Calculated properties

Compound; Symmetry; Functional; Remark; E_form [eV/atom]
BaZnGe3; I4mm; MS-PBEl; -; -0.34
HfLiZn; P-6m2; PET-OMat-S (machine-learned potential); -; 0.02
GdNbO4; P2/c; DFT-HSE06; -; -3.25
Ba2CN2Cl2; C2/m; WC; -; -1.62
Ti6MoWGe4; C2/m; r2SCAN+SOC; doubtful: it includes the strain energy of another functional's geometry; -0.50
In2STe2; I4_1md; r2SCAN+D3(BJ); -; -0.45
LiCuGa2Se2S2; C2; PBEsol+D3(BJ); doubtful: it includes the strain energy of another functional's geometry; -0.74
Cr2InB2; Cmmm; SevenNet-l3i5 (machine-learned potential); -; -0.27